Crystal; Space group; Case; Method; Remark; Result
Ru; P63/mmc; cleavage through a sheet of interstitial H in the (0001) plane, 5.26 H per nm² or 1 per 3 primitive cells of the plane, neutral cell, cut between atomic planes 2.13 Å apart, with H in the crystal before cleaving; r²SCAN; -; "Bader charge on H -0.22 e; minimum H-Ru distance 1.928 Å; elongation along the sheet normal 0.08 Å"
an O vacancy holding one H in amorphous Al-Sn-Zn oxide (Al:Sn:Zn = 1:2:4); -; charge 0, with H bonded to Sn at 1.74 Å, and 2.63 Å from the nearest O; r²SCAN; a learned potential made the glass; Bader charge of H -0.41 e
substitutional hydrogen on an oxygen site, H_O, in amorphous indium aluminum zinc oxide (In:Al:Zn = 3:1:2); -; charge 0, with H bonded to Al at 1.62 Å, Al at 1.87 Å, and 2.42 Å from the nearest O; r²SCAN; a learned potential made the glass; Bader charge of H -0.81 e